Ba2PdZrO6 [Fm-3m]
functional: hybrid DFT (HSE06)
calculated band gap: 2.8 eV

KLi3Fe(C2O4)3 [C2/c]
functional: r2SCAN+U
E(VB) − E(VB−1) in the spin channel of the valence-band maximum: 0.00 eV
energy distance to the opposite-spin VBM: 1.10 eV

La3Zn4Si4 (lanthanum zinc silicide) [Immm]
functional: DFT (r2SCAN)
Im ε_inter at ħω = 0.5 eV: 28
Im ε_inter at ħω = 0.75 eV: 27
Im ε_inter at ħω = 1 eV: 27
Im ε_inter at ħω = 1.25 eV: 28
Im ε_inter at ħω = 1.5 eV: 23
Im ε_inter at ħω = 2 eV: 19

Y4BiAs2Te [P2/m]
functional: r2SCAN+rVV10
mean atoms-in-molecules (AIM) basin volume for Y: 16.3 Å³
mean atoms-in-molecules (AIM) basin volume for Bi: 41.9 Å³
mean atoms-in-molecules (AIM) basin volume for As: 34.7 Å³
mean atoms-in-molecules (AIM) basin volume for Te: 40.1 Å³

cadmium(II) selenide [Fm-3m]
functional: DFT (r2SCAN)
ε1 at 633 nm: 13
Im(ε) at 633 nm: 1.1

CaMgP2Se6 [R3]
functional: r2SCAN+rVV10 shifted to the HSE06 gap
static index of refraction (electronic only): 2.46
high-frequency relative permittivity: 6.04
real refractive index (589 nm): 2.61
long-wavelength birefringence: 0.290
birefringence (λ = 589 nm): 0.346
Abbe number (νd): 13

NiIr2 intermetallic [Cmcm]
functional: hybrid DFT (HSE06)
calculated band gap: 0.0 eV

BaPd2Al3 intermetallic [Cmcm]
functional: DFT (r2SCAN)
remark: metallic, and in good metals electrons carry most of the heat
bulk/shear modulus ratio: 2.04
vl: 4.97 km/s
sound velocity vT (shear mode): 2.71 km/s
average speed of sound: 3.02 km/s
Debye characteristic temperature: 330 K
theoretical minimum κL: 0.78 W/m-K